Simulation summary

[harmonic transition-state theory on RPBE//rev-vdW-DF2] reaction Ta(N(CH3)2)* → Ta(CH3NCH2)* + H* on N-terminated ε-TaN(10-11) (remark: the barrier may be too low, as DFT didn't follow the whole path): log10 of the forward rate constant in s⁻¹ at 200 °C = 6.9, log10 of the forward rate constant in s⁻¹ at 300 °C = 7.9, log10 of the forward rate constant in s⁻¹ at 400 °C = 8.6, log10 of the backward rate constant in site⁻¹ s⁻¹ at 300 °C and unit coverages = 1.6
[harmonic transition-state theory on optB88-vdW//rev-vdW-DF2] reaction Al(N(CH3)2)(dmap)* → Al(dmap)* + N(CH3)2* on Al-terminated θ-CuAl2(001), dmap: 1-dimethylamino-2-propoxide (remark: the same calculation in rev-vdW-DF2 missed its lab check on barriers; the saddle has no imaginary mode on a rigid slab): log10 of the forward rate constant in s⁻¹ at 200 °C = 6.5, log10 of the forward rate constant in s⁻¹ at 300 °C = 7.7, log10 of the forward rate constant in s⁻¹ at 400 °C = 8.6, log10 of the backward rate constant in site⁻¹ s⁻¹ at 300 °C and unit coverages = 8.9
[harmonic transition-state theory on optB88-vdW//rev-vdW-DF2] cleavage of hydrogen from surface-bound SiH2, with SiH and H both staying adsorbed, on CoSi2(111) terminated by silicon (remark: the same calculation in rev-vdW-DF2 missed its lab check on barriers): log10 of the forward rate constant in s⁻¹ at 200 °C = 3.6, log10 of the forward rate constant in s⁻¹ at 300 °C = 5.2, log10 of the forward rate constant in s⁻¹ at 400 °C = 6.3, log10 of the backward rate constant in site⁻¹ s⁻¹ at 300 °C and unit coverages = 4.7
[harmonic transition-state theory on RPBE//rev-vdW-DF2] the reaction C2H2* → CHC* + H* on Al/Ni-terminated NiAl(110): log10 of the forward rate constant in s⁻¹ at 200 °C = -1.7, log10 of the forward rate constant in s⁻¹ at 300 °C = 1.0, log10 of the forward rate constant in s⁻¹ at 400 °C = 2.9, log10 of the backward rate constant in site⁻¹ s⁻¹ at 300 °C and unit coverages = 5.0, log10 of the reactive sticking coefficient at 300 °C = -3.7
[harmonic transition-state theory on rev-vdW-DF2] dissociation of adsorbed cyclo[CCCH2CHCHCCH2CH] into cyclo[CCCH2CHCHCCHCH]* and H* on Rh(111) (remark: this method missed its lab check on barriers): log10 of the forward rate constant in s⁻¹ at 200 °C = 9.0, log10 of the forward rate constant in s⁻¹ at 300 °C = 9.7, log10 of the forward rate constant in s⁻¹ at 400 °C = 10.3, log10 of the backward rate constant in site⁻¹ s⁻¹ at 300 °C and unit coverages = 5.8
[harmonic transition-state theory on rev-vdW-DF2] step from cyclo[CCCHCHCHCH]* and O* (initial state) to cyclo[CCCCHCHCH]* and OH* (final state) on the Ir(211) facet (remark: this method missed its lab check on barriers; the barrier may be too low, as DFT didn't follow the whole path): 200 °C forward rate constant per site at unit coverages, log10(k/s⁻¹) = -4.8, 300 °C forward rate constant per site at unit coverages, log10(k/s⁻¹) = -1.6, 400 °C forward rate constant per site at unit coverages, log10(k/s⁻¹) = 0.6, log10 of the backward rate constant in site⁻¹ s⁻¹ at 300 °C and unit coverages = -1.1
[harmonic transition-state theory on RPBE//rev-vdW-DF2] CH3C(O)CHC(CH2)O ligand transfer from adsorbed Ru(CH3C(O)CHC(CH2)O)(acac) to the Ru(0001) surface leaving adsorbed Ru(acac), acac: acetylacetonate (remark: the barrier may be too low, as DFT didn't follow the whole path; DFT didn't follow the whole path; an earlier saddle may be higher): log10 of the forward rate constant in s⁻¹ at 200 °C = 2.6, log10 of the forward rate constant in s⁻¹ at 300 °C = 4.5, log10 of the forward rate constant in s⁻¹ at 400 °C = 5.8, log10 of the backward rate constant in site⁻¹ s⁻¹ at 300 °C and unit coverages = -5.0
[harmonic transition-state theory on optB88-vdW//rev-vdW-DF2] splitting of chemisorbed HCO into adsorbed CO and a hydrogen adatom on Si-terminated WSi2(112) with the tetragonal structure (remark: the same calculation in rev-vdW-DF2 missed its lab check on barriers): log10 of the forward rate constant in s⁻¹ at 200 °C = 3.0, log10 of the forward rate constant in s⁻¹ at 300 °C = 5.0, log10 of the forward rate constant in s⁻¹ at 400 °C = 6.5, log10 of the backward rate constant in site⁻¹ s⁻¹ at 300 °C and unit coverages = 4.0
[harmonic transition-state theory on optB88-vdW//rev-vdW-DF2] the reaction BCl* + H* → HCl* + B* on Mo(321) (remark: the same calculation in rev-vdW-DF2 missed its lab check on barriers; only an estimate, as no saddle converged): 200 °C forward rate constant per site at unit coverages, log10(k/s⁻¹) = -17.1, 300 °C forward rate constant per site at unit coverages, log10(k/s⁻¹) = -11.7, 400 °C forward rate constant per site at unit coverages, log10(k/s⁻¹) = -8.0, log10 of the backward rate constant in site⁻¹ s⁻¹ at 300 °C and unit coverages = 5.3
[harmonic transition-state theory on rev-vdW-DF2] CH3N(CH)CHCHN(CH2)CH2* → CH3N(C)CHCHN(CH2)CH2* + H* step on the Ni-terminated δ-Ni2Si(100) slab (axes b < a < c) (remark: this method missed its lab check on barriers): log10 of the forward rate constant in s⁻¹ at 200 °C = 5.0, log10 of the forward rate constant in s⁻¹ at 300 °C = 6.5, log10 of the forward rate constant in s⁻¹ at 400 °C = 7.5, log10 of the backward rate constant in site⁻¹ s⁻¹ at 300 °C and unit coverages = 8.4
[harmonic transition-state theory on rev-vdW-DF2] the reaction NbI* → Nb* + I* on Si-terminated NbSi2(10-12) (remark: this method missed its lab check on barriers): log10 of the forward rate constant in s⁻¹ at 200 °C = 4.1, log10 of the forward rate constant in s⁻¹ at 300 °C = 5.5, log10 of the forward rate constant in s⁻¹ at 400 °C = 6.5
[harmonic transition-state theory on optB88-vdW//rev-vdW-DF2] CH3CH* -> CH2CH* + H* on IrSi(011) with Si termination, in the b < a < c setting (remark: the same calculation in rev-vdW-DF2 missed its lab check on barriers): log10 of the forward rate constant in s⁻¹ at 200 °C = 3.8, log10 of the forward rate constant in s⁻¹ at 300 °C = 5.5, log10 of the forward rate constant in s⁻¹ at 400 °C = 6.6, log10 of the backward rate constant in site⁻¹ s⁻¹ at 300 °C and unit coverages = 6.6
[harmonic transition-state theory on optB88-vdW//rev-vdW-DF2] splitting of chemisorbed SiClF2 into adsorbed SiF2 and a chlorine adatom on Si-terminated MoSi2(112) with the tetragonal structure (remark: the same calculation in rev-vdW-DF2 missed its lab check on barriers; the saddle has no imaginary mode on a rigid slab): log10 of the forward rate constant in s⁻¹ at 200 °C = 8.9, log10 of the forward rate constant in s⁻¹ at 300 °C = 9.4, log10 of the forward rate constant in s⁻¹ at 400 °C = 9.8, log10 of the backward rate constant in site⁻¹ s⁻¹ at 300 °C and unit coverages = 8.5
[harmonic transition-state theory on optB88-vdW//rev-vdW-DF2] the reaction CH2NC(CH3)NC* → CHNC(CH3)NC* + H* on Co(0001) (remark: the same calculation in rev-vdW-DF2 missed its lab check on barriers): log10 of the forward rate constant in s⁻¹ at 200 °C = 9.7, log10 of the forward rate constant in s⁻¹ at 300 °C = 10.3, log10 of the forward rate constant in s⁻¹ at 400 °C = 10.8, log10 of the backward rate constant in site⁻¹ s⁻¹ at 300 °C and unit coverages = 7.7
[harmonic transition-state theory on r²SCAN+rVV10//rev-vdW-DF2] the reaction CH3NH2* → CH3NH* + H* on Ni/Si-terminated NiSi(010) (axes b < a < c) (remark: the same calculation in rev-vdW-DF2 missed its lab check on barriers): log10 of the forward rate constant in s⁻¹ at 200 °C = 7.5, log10 of the forward rate constant in s⁻¹ at 300 °C = 8.4, log10 of the forward rate constant in s⁻¹ at 400 °C = 9.0, log10 of the backward rate constant in site⁻¹ s⁻¹ at 300 °C and unit coverages = 4.7, log10 of the reactive sticking coefficient at 300 °C = 0.0
[harmonic transition-state theory on rev-vdW-DF2] reaction TiCp(NH)Cl* → TiCpNCl* + H* on N/Ti-terminated TiN(100) (remark: this method missed its lab check on barriers): log10 of the forward rate constant in s⁻¹ at 200 °C = -1.8, log10 of the forward rate constant in s⁻¹ at 300 °C = 0.7, log10 of the forward rate constant in s⁻¹ at 400 °C = 2.5, log10 of the backward rate constant in site⁻¹ s⁻¹ at 300 °C and unit coverages = 8.4
[harmonic transition-state theory on RPBE//rev-vdW-DF2] reaction AlH2(EtCp)* → AlH(EtCp)* + H* on Al-terminated RuAl(100): log10 of the forward rate constant in s⁻¹ at 200 °C = 6.8, log10 of the forward rate constant in s⁻¹ at 300 °C = 8.1, log10 of the forward rate constant in s⁻¹ at 400 °C = 9.0, log10 of the backward rate constant in site⁻¹ s⁻¹ at 300 °C and unit coverages = 13.1, log10 of the reactive sticking coefficient at 300 °C = 0.0
[harmonic transition-state theory on RPBE//rev-vdW-DF2] the reaction CH3CH(CH3)NCHCNCH(CH3)CH3* → CH3CH(CH3)NCCHNC(CH3)CH3* + H* on Co/Si-terminated CoSi(100): log10 of the forward rate constant in s⁻¹ at 200 °C = 2.4, log10 of the forward rate constant in s⁻¹ at 300 °C = 4.1, log10 of the forward rate constant in s⁻¹ at 400 °C = 5.4, log10 of the backward rate constant in site⁻¹ s⁻¹ at 300 °C and unit coverages = 9.4
[harmonic transition-state theory on rev-vdW-DF2] Al(CH3)3* + TaBr5* -> Al(CH3)3Br* + TaBr4* on Al-terminated Al3Ta (110) (remark: this method missed its lab check on barriers; close to its periodic image, so may depend on the cell's size; only an estimate, as no saddle converged; further bonds break past the saddle): 200 °C forward rate constant per site at unit coverages, log10(k/s⁻¹) = 6.0, 300 °C forward rate constant per site at unit coverages, log10(k/s⁻¹) = 7.1, 400 °C forward rate constant per site at unit coverages, log10(k/s⁻¹) = 7.8, log10 of the backward rate constant in site⁻¹ s⁻¹ at 300 °C and unit coverages = -0.8
[harmonic transition-state theory on rev-vdW-DF2] reaction Mo((CH3)3CN)2(N(CH3)2)(NH3)* → Mo((CH3)3CN)2(N(CH3)2)* + NH3* on Mo/N-terminated β-Mo2N(001) (remark: this method missed its lab check on barriers; the program warned about an electronic state; the barrier may be too low, as DFT didn't follow the whole path): log10 of the forward rate constant in s⁻¹ at 200 °C = 11.0, log10 of the forward rate constant in s⁻¹ at 300 °C = 11.2, log10 of the forward rate constant in s⁻¹ at 400 °C = 11.4, log10 of the backward rate constant in site⁻¹ s⁻¹ at 300 °C and unit coverages = 4.9
[harmonic transition-state theory on RPBE//rev-vdW-DF2] the reaction SiHN(CH3)2* → N(CH3)2* + SiH* on Si-terminated C49-TiSi2(021) (axes a < c < b): log10 of the forward rate constant in s⁻¹ at 200 °C = 12.3, log10 of the forward rate constant in s⁻¹ at 300 °C = 12.5, log10 of the forward rate constant in s⁻¹ at 400 °C = 12.6, log10 of the backward rate constant in site⁻¹ s⁻¹ at 300 °C and unit coverages = 10.0
[harmonic transition-state theory on rev-vdW-DF2] the reaction SiH3SiH2* → SiH3* + SiH2* on Si-terminated Mo3Si(110) (remark: this method missed its lab check on barriers; an adsorbate has partly split): log10 of the forward rate constant in s⁻¹ at 200 °C = 8.7, log10 of the forward rate constant in s⁻¹ at 300 °C = 9.5, log10 of the forward rate constant in s⁻¹ at 400 °C = 10.0
[harmonic transition-state theory on r²SCAN+rVV10//rev-vdW-DF2] CH3CH(CH2)CH3 ligand transfer from adsorbed Ti(CH3CH(CH2)CH3)Br3 to the Al-terminated γ-TiAl(110) surface to leave adsorbed TiBr3 (remark: the same calculation in rev-vdW-DF2 missed its lab check on barriers; the slab's lower magnetic state isn't used): log10 of the forward rate constant in s⁻¹ at 200 °C = 8.1, log10 of the forward rate constant in s⁻¹ at 300 °C = 8.9, log10 of the forward rate constant in s⁻¹ at 400 °C = 9.5
[harmonic transition-state theory on optB88-vdW//rev-vdW-DF2] CH3CH2CHCH* -> CH3CHCHCH* + H* on PtSi(011) with Si termination, in the b < a < c setting (remark: the same calculation in rev-vdW-DF2 missed its lab check on barriers): log10 of the forward rate constant in s⁻¹ at 200 °C = 5.6, log10 of the forward rate constant in s⁻¹ at 300 °C = 6.7, log10 of the forward rate constant in s⁻¹ at 400 °C = 7.6, log10 of the backward rate constant in site⁻¹ s⁻¹ at 300 °C and unit coverages = 1.5
[harmonic transition-state theory on r²SCAN+rVV10//rev-vdW-DF2] the reaction ZrI4* + H* → ZrI3* + HI* on Si-terminated ZrSi2(021) (axes c < a < b) (remark: the same calculation in rev-vdW-DF2 missed its lab check on barriers; the saddle is mainly another motion than the bond's breaking): 200 °C forward rate constant per site at unit coverages, log10(k/s⁻¹) = -7.4, 300 °C forward rate constant per site at unit coverages, log10(k/s⁻¹) = -3.7, 400 °C forward rate constant per site at unit coverages, log10(k/s⁻¹) = -1.1, log10 of the backward rate constant in site⁻¹ s⁻¹ at 300 °C and unit coverages = 6.9
[harmonic transition-state theory on r²SCAN+rVV10//rev-vdW-DF2] the reaction CH3N(CH)NH2* → CH3NCH* + NH2* on Ni(111) (remark: the same calculation in rev-vdW-DF2 missed its lab check on barriers): log10 of the forward rate constant in s⁻¹ at 200 °C = 10.5, log10 of the forward rate constant in s⁻¹ at 300 °C = 10.8, log10 of the forward rate constant in s⁻¹ at 400 °C = 11.1, log10 of the backward rate constant in site⁻¹ s⁻¹ at 300 °C and unit coverages = -3.8
[harmonic transition-state theory on optB88-vdW//rev-vdW-DF2] SiClOH* → SiOH* + Cl* on Ru/Si-terminated RuSi(110) with the CsCl structure (remark: the same calculation in rev-vdW-DF2 missed its lab check on barriers): log10 of the forward rate constant in s⁻¹ at 200 °C = 6.3, log10 of the forward rate constant in s⁻¹ at 300 °C = 7.4, log10 of the forward rate constant in s⁻¹ at 400 °C = 8.2, log10 of the backward rate constant in site⁻¹ s⁻¹ at 300 °C and unit coverages = 11.4
[harmonic transition-state theory on rev-vdW-DF2] reaction CuH* + H* → Cu* + H2* on Cu(111) (remark: this method missed its lab check on barriers): 200 °C forward rate constant per site at unit coverages, log10(k/s⁻¹) = 6.1, 300 °C forward rate constant per site at unit coverages, log10(k/s⁻¹) = 7.5, 400 °C forward rate constant per site at unit coverages, log10(k/s⁻¹) = 8.4, log10 of the backward rate constant in site⁻¹ s⁻¹ at 300 °C and unit coverages = 5.3